| formula | space group | case | theory | remark | result |
|---|---|---|---|---|---|
| pristine surface of amorphous Al₂O₃ | - | reacted SiMe3(NMe2) (split into C4H12NSi (on Al and O) and CH3 (on Al)), θ = 0.90 nm⁻² | r2SCAN on r2SCAN+rVV10 geometries | one small patch, and a learned potential made the glass; other products may be lower | shift of the vacuum level by the adsorbate (relative to the adsorbate-free surface) -1.15 eV |
| gas-phase AlF₃ + SnCl₄ ligand-exchange product complex before dissociation into AlClF₂ and SnCl₃F | - | spin singlet | ωB97M-V//ωB97X-D3(BJ) | not checked against measurements | enthalpy at 298 K relative to the separated reactants -71.8 kJ/mol |
| H₂ dissociation (H₂* → 2 H*) on Rh(211) with 2.8 preadsorbed CH₂CHCH₂ per nm² | - | lateral cell area: 1.07 nm² | r2SCAN+rVV10//rev-vdW-DF2 | the same calculation in rev-vdW-DF2 missed its lab check on clean surfaces' barriers; the barrier may be too high, as the path starts above the reactants' lowest state; the slab's lower magnetic state isn't used | reverse activation barrier from the separately adsorbed products 0.87 eV; energy of the transition state relative to the gas-phase reactant -0.27 eV; energy of the transition state less that on the clean surface, both relative to the gas 0.49 eV |
| α-cristobalite SiO2(101) with 4.9 single silanols per nm² | - | reaction O-GaMe2* + MeNH2 → O-GaMe(NHMe)* + CH4 (co-reactant's ligand exchange; following O-H* + GaMe3 → O-GaMe2* + CH4; the grafted Ga is bonded to one O and one OH of the surface), 1.63 nm² cell | HSE06-D3(BJ)//r2SCAN+rVV10 with a CCSD(T) cluster correction | not checked against measurements | reaction energy (from the separated reactants to the separated products) -0.33 eV; reaction energy (from the separated reactants to the adsorbed products, before desorption) -0.45 eV; desorption energy of the gaseous product 0.12 eV |
| uncovered TiN(100) surface | - | reaction Ta(NMe2)5 → Ta(NMe2)4* + NMe2* (dissociative adsorption), lateral cell area of 1.16 nm² | r2SCAN+rVV10 | crowded by its periodic images; its electronic state is in doubt | zero-point correction to the activation barrier (from the adsorbed state) -0.03 eV; zero-point correction to the transition-state energy (relative to the separated reactants) -0.07 eV |
| non-crystalline Ga-Zn oxide of metal composition Ga:Zn = 1:5 | - | Zn atom (bonded to 4 O; to 5 O without the defect; 1.95 Å from the defect) at an O vacancy (charge 0; the missing O was bonded to 1 Ga and 3 Zn; nearest metals Ga at 1.4 Å, Zn at 1.7 Å, Zn at 2.0 Å, Zn at 2.3 Å and Zn at 3.4 Å) | r2SCAN | such values missed their lab check; a learned potential made the glass | quadrupole coupling C_Q of ⁶⁷Zn -31.6 MHz; field-gradient asymmetry η 0.40 |
| 4H-SiC | - | vanadium atom occupying a Si lattice site neighboring a C vacancy, 4H polytype, charge -2, spin 1/2, on the hexagonal site of C and the quasi-cubic site of Si, about Cs symmetry, nucleus: C with 3 Si at 1.84 to 1.86 Å and 1 V at 2.26 Å, 2.26 Å from the atom with the most spin | PBEsol on HSE06 geometries | - | isotropic ¹³C hyperfine coupling a -16.3 MHz; axial ¹³C hyperfine coupling b (A∥ = a + 2b) 1.04 MHz; net spin on the atom (in its Voronoi cell) 0.006 electrons |
| aqueous cleavage of the Si-H bond of Si(OSiH3)(SiH3)2-H (a cluster model of silicon's native oxide) by HF with H3O⁺ | - | 3 additional explicit water molecules, 1 M preassociated etchant, associative pathway | ωB97M-V/C-PCM//B3LYP-D4 | this method missed its lab check | Gibbs energy barrier at 25 °C (largest rise from the reactants or any minimum reached first) 99.0 kJ/mol; log10 of the Eyring rate per bond in s⁻¹ (25 °C, 1 mol/L of preassociated etchant) -4.6 |
| amorphous In-Ga-Zn-O (In:Ga:Zn = 2:1:2) | - | O atom (bonded to 2 In, 1 Ga and 1 Zn at 1.94 to 2.18 Å), quenched sample no. 6, free of defects | LAK on r2SCAN geometries | such values missed their lab check; a learned potential made the glass | quadrupole coupling C_Q of ¹⁷O -1.88 MHz |
| Zn₂SnO₄ (P₄₁₂₂) with 12.5% W substitution for Zn (3.1×10²¹ cm⁻³) | - | periodic supercell, dopant charge state q = 0, site next to 6 O, undoped r2SCAN cell parameters, site point group 2, SOC not included | TASK on r2SCAN geometries | the same calculation in HSE06 missed its lab check | theoretical change in the band gap (undoped host with as many electrons in jellium) -0.104 eV; rise of the absorption edge (undoped host with as many electrons in jellium) 1.738 eV; optical effective mass (undoped host with as many electrons in jellium) 0.605 m_e; unscreened plasma energy (undoped host with as many electrons in jellium) 2.65 eV |
| bare rutile GeO2(110) | - | ordered monolayer of the carboxylic acid C5H10O2 (R-COOH → RCOO* + H*, R = butyl, H* on a surface anion), 4.2 molecules per nm², 3 per cell | rev-vdW-DF2 | sensitive to the slab's thickness; protons moved, so the layer isn't quite the equation's product | number of gauche bonds in the tails 0 per cell; mean number of bonds to the surface 1.33 per molecule; mean bond length from the molecule's O to the surface's Ge 2.01 Å |
| Cl on O's site in amorphous In-Ga oxide (In:Ga = 1:1) | - | at an O site originally bonded to Ga at 1.98 Å, Ga at 2.04 Å, In at 2.16 Å, In at 2.54 Å | HISS | a learned potential made the glass; not checked against measurements; one site in one model | Fermi level, counted upwards from the conduction band minimum, at which the ion takes two electrons and parts into a neutral O vacancy and a distant ion (charge +1) 1.07 eV |
| Al₃Ti | I4/mmm | suspended (001)-oriented film, 3.21 nm in thickness,, D022-ordered, 15-monolayer slab, Al termination at both surfaces, T = 300 K, current parallel to [010] | r2SCAN | not checked against measurements | ballistic conductance per width (Fermi level shifted by -0.2 eV) 20.0 G₀/nm; ballistic conductance per width (Fermi level shifted by -0.1 eV) 17.6 G₀/nm; ballistic conductance per width (Fermi level shifted by +0.1 eV) 15.9 G₀/nm; ballistic conductance per width (Fermi level shifted by +0.2 eV) 15.7 G₀/nm |
| Ti-for-Hf substitution in the amorphous HfO₂ layer of an Ru(0001)-electrode stack | - | mixed O/Ru site (5 O, 3 Ru), 2.8 Å from the electrode's outermost plane at interface 1, 10.5×10¹³ cm⁻² | PBEsol | one site in one model; includes a wider rearrangement of the stack; not checked against measurements | formation energy at the electrode's Fermi level (against hcp Ti and hcp Hf) 1.11 eV |
| Si₀.₅Ge₀.₅(100) with every Si–Ge dimer saturated by OH (on Si) and H (on Ge), adjacent dimers in a row oppositely oriented | - | Hf atom (bonded to 4 N, and to O of the surface) of intact adsorbed Hf(NMe2)4, θ = 0.82 nm⁻² | r2SCAN ΔSCF on r2SCAN+rVV10 geometries | not checked against measurements; one random arrangement of the alloy; at best metastable, as a reacted form is lower; less sure, as electrons probably drifted into a level that the hole pulls down; less sure for a transition metal in a compound | core-level Hf 4f7/2 binding-energy shift (relative to Hf bonded to 4 N in gaseous Hf(NMe2)4) -0.10 eV; final-state (screening) part of the Hf 4f7/2 shift (relative to Hf bonded to 4 N in gaseous Hf(NMe2)4) -1.10 eV |
| Ge–O bond cleavage in Ge(OH)₃-OSiH₃ (a cluster model of SiGe oxide) by H₃PO₄ in aqueous solution | - | associative pathway, 6 additional explicit waters, etchant concentration 1 mol/L | r2SCAN-D4/SMD//B3LYP-D4 | this method missed its lab check | Gibbs energy of the product complex relative to the separated reactants (25 °C) 21.9 kJ/mol |
| solid B3N9Cl6 (SMILES N#[N+]N1[B-](Cl)(Cl)N([N+]#N)[B-](Cl)(Cl)N([N+]#N)[B-]1(Cl)Cl) | - | molecular crystal, SG P21/c, 4 f.u./primitive cell | rev-vdW-DF2 | this method missed its lab check on differences between like compounds; this functional's sublimation energies depend on the pseudopotentials | static sublimation energy (no vibrations) 102.7 kJ/mol; sublimation enthalpy at 298 K 97.8 kJ/mol; energy to separate the crystal into unrelaxed molecules 104.5 kJ/mol; energy change of a free molecule on relaxing from its shape in the crystal -1.8 kJ/mol |
| hydroxylated (-111)-oriented monoclinic HfO₂ surface with 2.3 × 10¹⁴ terminal and 2.3 × 10¹⁴ bridging OH per cm² | - | band of the Hf-O stretch of OH bonded to two Hf (mixed with the bend of OH bonded to two Hf; the higher in wavenumber of 2 such; one mode per cell) at the reacting site after the step O-H* + HfCl4 → O-HfCl3* + HCl, A_cell = 1.3 nm² | r2SCAN+rVV10 | the product may have lower forms | mean length of the stretching bonds 2.047 Å; Cartesian force constant between the bond's two atoms (along the bond) 11.4 eV/Å² |
| amorphous In-Ga-Zn-O (In:Ga:Zn = 3:2:1) | - | Ga atom (bonded to 4 O; to 6 O without the defect; 2.57 Å from the defect) at an O vacancy holding one H (charge +1; as H on metal; the missing O was bonded to 1 In, 2 Ga and 1 Zn; nearest metals Ga at 1.9 Å, In at 2.4 Å, Zn at 2.5 Å, Ga at 2.6 Å and Ga at 3.5 Å) | LAK on r2SCAN geometries | such values missed their lab check; a learned potential made the glass | quadrupole coupling C_Q of ⁷¹Ga -20.1 MHz |
| Al/Ta co-substituted Pca2₁ Hf₀.₅Zr₀.₅O₂ (Al on 6.25% of cation sites, Ta on 6.25% of cation sites) | - | (001)-oriented film at 0% biaxial strain, single Hf₁₄Zr₁₄Al₂Ta₂O₆₄ special quasirandom structure | r2SCAN+rVV10 | - | density 8.186 g/cm³; effective polar phonon frequency 306 cm-1 |
| Mo2N | I41/amd | free-standing 0.21 nm thick (100) film, 1 atomic layer | RPBE on rescaled r2SCAN geometries | - | density of states at the Fermi level 1.32 states/(eV atom) |
| an extra Ge atom in amorphous SiOₓ with x = 1.5 | - | charge +1, mean over cells' lowest sites | r2SCAN | this method missed its lab check; the glass is a bond-switching model; charge or spin leaves the guest in some cells | distance from Ge to its nearest atom 2.22 Å |
| ordered ZnSe₀.₂₅S₀.₇₅ | P-43m | W interstitial (Wᵢ), atomically ordered alloy, each species in equilibrium with its pure elemental phase | r2SCAN with HSE06 band edges | a lower state may be missing; not checked against measurements | formation energy with Fermi level in mid gap 5.41 eV; most stable charge with Fermi level in mid gap 2 e |
| a-Ta₃N₅ | - | reaction Ta-N + H2 → Ta-H + H-N of one molecule with one Ta-N bond, at one 2.2 Å bond picked for a low transition state and for a low product, with the attacked Ta bonded to 6 N, and the leaving N to 3 Ta at angles of 94° and 172° to the bond, at the transition state | r2SCAN+rVV10 | a learned potential made the glass; the attacked bond doesn't fully break | imaginary wavenumber with the rest of the glass held still 678 cm-1; distance from the attacked Ta to the leaving N 2.32 Å; distance from the attacked Ta to the molecule's attacking H 2.06 Å; distance from the molecule's attacking H to the transferred H 0.91 Å; distance from the leaving N to the transferred H 1.50 Å |
| amorphous In-Ga-Zn-O (In:Ga:Zn = 1:3:6) | - | O atom (bonded to 1 In and 3 Zn; 2.70 Å from the defect) at an O vacancy (charge 0; the missing O was bonded to 3 In and 1 Zn; nearest metals In at 2.0 Å, Zn at 2.4 Å, In at 2.5 Å, In at 2.5 Å and In at 3.0 Å) | HSE06 on r2SCAN geometries | such values missed their lab check; a learned potential made the glass; it may ionize in a larger cell | quadrupole coupling C_Q of ¹⁷O -2.43 MHz |
| GaN | - | Mg–vacancy complex (Mg_Ga–V_N), spin-polarized, total moment 1 μB at charge state +1 and 0 μB at charge state 0 | DD-r2SCAN + one-dimensional multiphonon theory with HSE06 coupling | one charge is never the lowest (negative U); from an extrapolated curve; such values missed their lab check badly, and real capture can be far faster | direct multiphonon capture cross-section at 300 K (hole capture at charge 0) 3.7e-15 cm² |
| rutile TiO₂ | - | Mg–H complex (Mg_Ti–Hᵢ), charge -1, atom: Mg with 6 O at 2.02 to 2.07 Å, part of the defect | PBEsol ΔSCF on r2SCAN geometries | such values missed their lab check, which had only other elements; the frozen core may make Mg's shifts 10 to 20% too large | core-level Mg 2p binding-energy shift (relative to Mg on Ti's site at charge -2) 0.02 eV |
| RuTi | Pm-3m | Au diffusion via vacancies, Ru-site substitutional–vacancy pair, vacancy also on the Ru site | RPBE on r2SCAN geometries | not checked against measurements; an upper bound; activation energies built on it missed their lab check | migration barrier (in all three dimensions) 3.78 eV; top of the highest hop in which the guest moves (above the lowest guest-vacancy pair) 3.57 eV |
| adsorbate-free cubic-phase TaN(100) with structural distortion | - | surface Ta atom (bonded to 5 N, and to N of the adsorbate; 0.5 Å below the adsorbate-free surface's top heavy atom; one of 2 alike) beside intact adsorbed Sn(NMe2)4, θ = 0.65 nm⁻² | r2SCAN on r2SCAN+rVV10 geometries | the thin slab distorts; the surface is metastable, as it has a lower form; at best metastable, as a reacted form is lower | Bader charge of Ta (ground state) 1.81 e; Bader charge of Ta (with the core hole, counting its charge) 1.30 e; range of the initial-state Ta 4f7/2 shifts over the like atoms (highest less lowest) 0.08 eV |
| iodine loss from adsorbed CH₃CH₂I (CH₃CH₂I* → C₂H₅* + I*) on the Ru(0001) slab carrying 1.9 preadsorbed C5H4Me groups per nm² | - | lateral cell area: 1.59 nm² | harmonic transition-state theory on rev-vdW-DF2 | this method missed its lab check on clean surfaces' barriers; any barrier to entering the layer is left out; further bonds break past the saddle | log10 of the reaction probability per collision from the gas (300 °C, if the layer doesn't block it) 0.0 |
| OH⁻-mediated Ge–O bond scission in the GeO₂ model cluster Ge(OH)₃-OGe(OH)₃ in water | - | associative pathway, 6 additional explicit waters, etchant concentration 1 mol/L | ωB97M-V/SMD//B3LYP-D4 | this method missed its lab check | Gibbs energy of the reactant complex relative to the separated reactants (25 °C) -21.3 kJ/mol; Gibbs energy of the first transition state relative to the separated reactants (Ge-O forms and H transfer, 25 °C) -16.1 kJ/mol; Gibbs energy of the intermediate relative to the separated reactants (adduct, 25 °C) -31.6 kJ/mol; Gibbs energy of the second transition state relative to the separated reactants (Ge-O breaks, 25 °C) -8.4 kJ/mol; Gibbs energy of the product complex relative to the separated reactants (25 °C) -21.9 kJ/mol |
| the aqueous cleavage of the Ge-H bond of GeH2(GeH3)-H (a cluster model of germanium) by acid hydrolysis with H3O⁺ | - | 3 further explicit waters, etchant at 1 mol/L, direct path with no adduct | ωB97M-V/C-PCM//B3LYP-D4 | this method missed its lab check | Gibbs energy of the reactant complex relative to the separated reactants (25 °C) 52.9 kJ/mol; Gibbs energy of the transition state relative to the separated reactants (Ge-O forms, Ge-H breaks and 2 H transfers, 25 °C) 151.0 kJ/mol; Gibbs energy of the product complex relative to the separated reactants (25 °C) 40.1 kJ/mol |